r²SCAN-D4/SMD//B3LYP-D4 run on Ge-Ge bond cleavage by F⁻ in the germanium cluster model Ge(GeH3)2(OH)-GeH3 in water, 3 more waters included explicitly, 1 mol dm⁻³ etchant, proceeds directly with no adduct (remark: this method missed its lab check; no saddle was found, so a constrained structure stands in for it) finished: ΔG(TS1) vs. separated reactants (Ge-F forms, Ge-Ge breaks, 25 °C) = 113.9 kJ/mol
ωB97M-V//ωB97X-D3(BJ) run on electron-induced dipolar dissociation of gaseous LaBr2 into Br⁻ and LaBr⁺ (remark: not checked against measurements) finished: thermochemical threshold at 0 K = 6.85 eV
LAK on r²SCAN geometries run on amorphous In-Ga-Zn oxide (In:Ga:Zn = 10:1:1), O atom (bonded to 2 In and 1 Ga; 2.84 Å from the defect) at an O vacancy holding one H (charge +1; as H on metal; the missing O was bonded to 2 In, 1 Ga and 1 Zn; nearest metals In at 2.1 Å, Zn at 2.2 Å, In at 2.2 Å, Ga at 2.4 Å and In at 3.6 Å) (remark: such values missed their lab check; a learned potential made the glass) finished: C_Q (e²qQ/h) of ¹⁷O = 4.96 MHz
DFT-r2SCAN run on amorphous-phase Ga2O3, Ga atom (bonded to 6 O; 3.52 Å from the defect) at interstitial H (charge +1; as a hydroxyl; nearest metals Ga at 2.3 Å, Ga at 2.4 Å, Ga at 2.4 Å, Ga at 2.8 Å and Ga at 3.0 Å) (remark: not checked against measurements; a learned potential made the glass; without the cell's charged background, about 0.2 eV higher per unit of positive charge; with the core hole its sign may differ) finished: ΔEB(Ga 1s, initial state) with respect to the pristine-film Ga average = -0.46 eV, Ga 1s binding energy shift in the initial-state approximation, relative to the same atom without the defect = 0.05 eV
r²SCAN+rVV10 run on isolated slab with 3 metal-atom layers built from bulk antipolar Pbca ZrO2 in the (210) orientation, indexed with a = 10.1 Å, b = 5.3 Å, c = 5.1 Å, no adsorbates (remark: this method missed its lab check; it may have no barrier to the lower form; only metastable) finished: interlayer relaxation between cation layers 1 and 2 relative to the bulk (numbered from the surface with the higher vacuum level) = 6.3 %, interlayer relaxation between cation layers 2 and 3 relative to the bulk (numbered from the surface with the higher vacuum level) = -16.2 %
LAK on r²SCAN geometries run on P-doped 4H-SiC (P6₃mc, 0.781% of C sites substituted, 3.8×10²⁰ cm⁻³), ordered array of neutral impurities on quasi-cubic (k) sites, 4 nearest-neighbor Si, pure host's r2SCAN lattice, local symmetry 3m, spin-orbit coupling neglected (remark: the same calculation in HSE06 missed its lab check; another form is close in energy, and other methods may prefer it) finished: rigid-band conductivity effective mass of the pure host at the same free-electron density = 0.422 m0, ħω_p (unscreened, undoped host in the RBA, equal electron density) = 1.11 eV
r²SCAN+rVV10 run on Re(0001) with its terrace covered by 3.8 Br per nm², etch step *ReBr2 + *Br → ReBr3(g) (the Re is an adatom, and takes Br from the terrace), surface unit cell of 1.05 nm² (remark: not checked against measurements; other bonds change too) finished: activation energy Ea = 0.97 eV, barrier for the reverse step, starting from the adsorbed products = 0.07 eV
ωB97X-D3(BJ) run on gaseous NbMe5⁻, doublet, anion of: pentamethylniobium finished: shortest centre–ligand Nb–C bond distance = 2.196 angstrom, maximum centre-to-ligand Nb–C distance = 2.242 angstrom, C-Nb-C bond angle (min.) = 81 degrees, largest ∠C–Nb–C = 141 degrees
DFT-PBEsol run on otherwise H-covered Si(110), band of the bend of SiH bonded to three Si (2 modes per cell) at the reacting site after the step SiH3* → SiH* + H2(g) (at two bonded surface atoms (Si-SiH3 and Si-H)), 1.3 nm² cell (remark: not checked against measurements; the product may have lower forms) finished: surface-normal component of the infrared intensity per cell = 2.1 km/mol
DFT-HSE06 run on nitrogen substituting for oxygen in amorphous gallium zinc oxide with Ga:Zn = 1:5, O site with d(O–Ga) = 1.84 Å and d(O–Zn) = 1.96, 2.06, 2.15 Å in the defect-free cell (remark: a learned potential made the glass; not checked against measurements, and a related check on crystals missed; the RPA puts such levels lower in energy; one site in one model) finished: (1−/1+) level's depth below the conduction band minimum = 1.46 eV
DFT-r2SCAN run on amorphous multicomponent oxide with In, Ga and Zn cations in a mole ratio of 1:4:1, Ga atom (with a share of the trapped electrons; neighbours O at 1.94, 2.01, 2.06 and 2.10 Å; nearest metal Ga at 2.44 Å; 1.48 Å from the defect) at an O vacancy holding one H (charge -1; as H on metal; the missing O was bonded to 3 Ga; nearest metals Ga at 1.5 Å, Ga at 1.6 Å, Ga at 2.1 Å, Ga at 2.7 Å and Ga at 3.4 Å) (remark: not checked against measurements; a learned potential made the glass; metals trap two of the electrons, and in HSE06 such forms are almost never as stable as charge +1; without the cell's charged background, about 0.2 eV higher per unit of positive charge; with the core hole its sign may differ) finished: ΔEB(Ga 1s, initial state) with respect to the pristine-film Ga average = -0.24 eV, Ga 1s binding energy shift in the initial-state approximation, relative to the same atom without the defect = 0.10 eV
PW6B95-D3(BJ)//ωB97X-D3(BJ) run on gas-phase silylation Ir(Me-amd)(CO)2 + SiH4 → Ir(SiH3)(CO)2 + HMe-amd, HMe-amd: N,N'-dimethylacetamidine, Me-amd: N,N'-dimethylacetamidinate (remark: not checked against measurements) finished: relative enthalpy ΔH of the singlet TS in step 2 of 2 at 298 K (separated reactants as zero) = 57.9 kJ/mol
rev-vdW-DF2 run on solid Sn(C7H15N2O)2 (C7H15N2O has SMILES CN(C)C([O-])=NC(C)(C)C), molecular solid, P-1, 2 f.u. per primitive cell finished: mean Sn–O bond distance = 2.228 angstrom, mean Sn–N bond distance = 2.357 angstrom, nearest C–H distance between neighboring molecules = 2.72 angstrom, shortest intermolecular hydrogen–hydrogen contact distance = 2.17 angstrom, nearest O–H distance between neighboring molecules = 2.51 angstrom, nearest Sn–C distance between neighboring molecules = 4.30 angstrom
scalar-relativistic r²SCAN run on an isolated pair of neutral Mg and Kr atoms, lowest electronic state found, head-on collision, by centre-of-mass energy (remark: not checked against measurements) finished: r_min at 1 eV = 2.439 angstrom, r_min at 3 eV = 2.016 angstrom, r_min at 10 eV = 1.635 angstrom, r_min at 30 eV = 1.317 angstrom, r_min at 100 eV = 0.965 angstrom, r_min at 300 eV = 0.708 angstrom
HSE06 ΔSCF on r²SCAN+rVV10 geometries run on AlN(10-10) with one NH2 adsorbed at each top-layer Al site and one H at each top-layer N site, Al atom (in AlClH2N; bonded to N and Cl, and to 2 N of the surface) of the adsorbed product of the step N-AlMeCl* + NH3 → N-AlCl(NH2)* + CH4 (earlier: AlMe2Cl monomer binds at N-H and loses Me as CH4), adsorbate coverage of 1.08 per nm² (remark: not checked against measurements; the product may have lower forms) finished: chemical shift of the aluminum 2p3/2 binding energy relative to aluminum bound to 2 C and Cl in vapour-phase dimethylaluminium chloride = -2.36 eV
HSE06 ΔSCF on r²SCAN+rVV10 geometries run on bare α-Al2O3(0001), C atom (in C2H7Si; bonded to 3 H and Si; one of 2 alike) of reacted SiHMe3 (split into C2H7Si (on Al and O) and CH3 (on Al)), coverage 0.73 per nm² (remark: not checked against measurements; other products may be lower) finished: core-level C 1s binding-energy shift (relative to C bonded to 3 H and Si in gaseous SiHMe3) = -0.58 eV